Calculated properties

Na5MoO4N in Cmcm, orthorhombic, holes in the valence band by HSE06 + SOC (remark: The holes are so heavy that they may hop rather than move in bands, which the calculation assumes) → Seebeck coefficient at 600 K (doping 1e+18 per cm³) 890 μV/K, Seebeck coefficient at 600 K (doping 1e+19 per cm³) 692 μV/K, Seebeck coefficient at 600 K (doping 1e+20 per cm³) 494 μV/K, Seebeck coefficient at 600 K (doping 1e+21 per cm³) 298 μV/K
MgBe2Te3 in Cc, monoclinic, native Be interstitial, in the growth that favours it most by r2SCAN+rVV10 with HSE06 band edges → formation energy with Fermi level in mid gap 3.03 eV